With rev-vdW-DF2, we obtain for CH$_{3}$C(C)CHCC* dissociation into CH$_{3}$C(C)CHC* and C* on Ru(0001) (remark: this method missed its lab check) an activation barrier from the adsorbed reactant of 1.14 eV.